Calculated properties

1. first transition state in the aqueous cleavage of the Si-O bond of Si(OH)2-O in the ring Si(OH)2O(Si(OH)2O)2 (a cluster model of strained SiO2) by OH⁻, 3 further explicit waters, etchant at 1 mol/L, associative path; at this point: Si-O forms and 2 H transfers: ωB97M-V/SMD//B3LYP-D4 WBI of the Si–O bond to the leaving group 0.56, IAO-derived charge of the silicon center 1.87 e, IAO charge q(O) of the leaving atom -1.04 e, Si-O Wiberg bond order (forming bond) 0.44